First-principles data

HfAlC2 [P4/mmm] | PET-OMat-S (machine-learned potential) | cell volume per atom: 11.5 Å3/atom
Sr2HfO4 [Pbam] | RS-DDH+SOC | theoretical minimum vertical band gap: 5.884 eV